Calculated properties

| formula | symmetry | theory | remark | average distance d<sub>avg</sub> from Br to the 2 nearest atoms [Å] |
|---|---|---|---|---|
| Bi<sub>2</sub>Se<sub>2</sub>IBr | Pmn2<sub>1</sub> | DFT (r2SCAN) | - | 3.051 |
| KH2OBr3 | Pc | DFT (PBEsol) | - | 2.513 |
| Co<sub>2</sub>Br<sub>5</sub>Cl | Amm2 | rev-vdW-DF2 | - | 2.392 |
| Cd<sub>2</sub>Br<sub>3</sub>Cl | Fmm2 | PBE+D3(BJ) | - | 2.622 |
| InAgCs<sub>2</sub>Br<sub>3</sub>Cl<sub>3</sub> | Fmm2 | DFT (PBEsol) | - | 2.724 |
| NbAsBr | Cm | DFT (PBE) | doubtful: the cells may differ in a second way, such as a distortion that only some of them made, so their differences needn't come from the stated change | 2.666 |